{"compound": "Ge3Si7", "space_group": "Imm2", "system": "+3% biaxial strain in the (001) plane, other dimensions held", "method": "revTPSS", "theoretical direct gap E_g,dir [eV]": 0.718}
{"compound": "W2Sn2S7Se", "space_group": "No. 8", "method": "PBE+D3(BJ)", "theoretical density [g/cm^3]": 6.075, "average distance from each atom to its closest neighbor [Å]": 2.446, "lattice parameter a [Å]": 24.01, "b-axis length [Å]": 3.360, "cell length c [Å]": 6.340, "cell angle beta (conventional cell) [deg]": 103.8}